- PtCuGe2 (Pnnm): DFT (PBEsol) crystal density 10.48 g/cm³, mean distance to the closest neighbouring atom 2.495 Å, cell parameter a 5.142 Å, cell length b 6.406 Å, lattice parameter c 3.885 Å, Pt-site bond length averaged over the 8 nearest neighbours 2.560 Å
- Li₃Hg (Fm3̄m), (110) in-plane biaxial strain of -0.8%: DFT (PBEsol) crystal density 5.436 g/cm³, mean distance to the closest neighbouring atom 2.787 Å, shortest Hg nearest-neighbour distance 2.789 Å, distance from Hg to its farthest first-shell neighbor 2.812 Å, εzz (z normal to the (110) plane) 0.553 %
- PdCoSi (Pm): DFT (PBEsol) crystal density 8.752 g/cm³, mean distance to the closest neighbouring atom 2.315 Å, cell parameter a 5.673 Å, cell length b 3.697 Å, lattice parameter c 7.003 Å, interaxial angle β in the conventional cell 91.61 degrees
- Pt₂Pd₂GeV (Pmmm): DFT (PBEsol) crystal density 12.71 g/cm³, mean distance to the closest neighbouring atom 2.517 Å, cell parameter a 3.254 Å, cell length b 4.338 Å, lattice parameter c 6.722 Å, V-site bond length averaged over the 8 nearest neighbours 2.540 Å
- Ag₂TaNbO₆ (R3̄): DFT (PBEsol) crystal density 8.179 g/cm³, mean distance to the closest neighbouring atom 2.060 Å, cell parameter a 5.464 Å, lattice parameter c 13.79 Å, Ag-site bond length averaged over the 3 nearest neighbours 2.356 Å
- GaAlNSb (P3m1): DFT (PBE) crystal density 5.120 g/cm³, mean distance to the closest neighbouring atom 2.125 Å, cell parameter a 3.164 Å, lattice parameter c 8.697 Å, Ga-site bond length averaged over the 3 nearest neighbours 1.961 Å
- InLiO (P4/mmm): DFT (LDA) crystal density 6.019 g/cm³, mean distance to the closest neighbouring atom 2.119 Å, cell parameter a 2.931 Å, lattice parameter c 4.424 Å, Li-site bond length averaged over the 2 nearest neighbours 2.073 Å
- Ag₃Bi (Pmm2): DFT (r2SCAN) crystal density 10.60 g/cm³, mean distance to the closest neighbouring atom 2.942 Å, cell parameter a 3.317 Å, cell length b 4.758 Å, lattice parameter c 5.289 Å, Bi-site bond length averaged over the 12 nearest neighbours 3.125 Å